Compound	System	Method	Remark	Adsorption energy (negative if bound) [eV]
COS adsorbed on bare Ge(100), with buckled dimers (p(2×2))	coverage 0.78 per nm², intact	HSE06-D3//r2SCAN+rVV10	the same calculation in r2SCAN+rVV10 missed its lab check	-1.17